tetragonal Pb2CaCl6 (I4/mmm); DFT (PBE); calculated band gap 2.48 eV